Simulation summary

When tungsten oxytrichloride (No. 44) (spin polarization neglected) is calculated with r2SCAN, the calculated density is 4.23 g/cc and the atomization energy per atom is 4.38 eV per atom.